Calculations on La2Ir5P3 (lanthanum iridium phosphide) (Ibam) with r2SCAN yield a states at the Fermi level of 0.58 per eV per atom.
Calculations on L10 Ni2FeGa with r2SCAN yield a states at the Fermi level of 1.09 per eV per atom.